First-principles data

compound & symmetry & functional & result \\
\hline
ScZr2Zn6 & #191 & r²SCAN & absorption of a small sphere in water (400 to 700 nm) 20 μm²/μm³; absorption of a small sphere in water (700 to 1350 nm) 6.9 μm²/μm³ \\
YNiIn & #189 & r²SCAN & mean Bader charge (Y) 1.59 e; mean Bader charge (Ni) -1.15 e; mean Bader charge (In) -0.44 e \\
Sr2PdAs2 & #12 & r2SCAN+rVV10 & electrons per atom (filled shells, Pd 4d) 9.4; band centre from the Fermi level (filled shells, Pd 4d) -2.99 eV; electrons per atom (filled shells, As 4s) 1.7; band centre from the Fermi level (filled shells, As 4s) -10.35 eV; electrons per atom (filled shells, As 4p) 4.3; band centre from the Fermi level (filled shells, As 4p) -2.21 eV \\
CuAg2 & #139 & r²SCAN & permittivity at 633 nm (ε1) -15; permittivity at 633 nm (ε2) 3.3 \\
Rb4AgF5 & #79 & r²SCAN & nearest neighbours (Ag–F) 2.47 Å; nearest neighbours (Rb–F) 2.69 Å \\
Tl2AgNpCl8 & #10 & r2SCAN+rVV10 & volume 30.0 Å³/atom \\
UVSe3 & Pnma & r²SCAN & effective density of valence states at 300 K 9.1e+19 per cm³; distance to the next valence band of its spin 0.00 eV; distance to the valence top of the other spin 0.53 eV \\
Pt3Ge4 & #12 & r²SCAN & energy of formation -0.35 eV/atom \\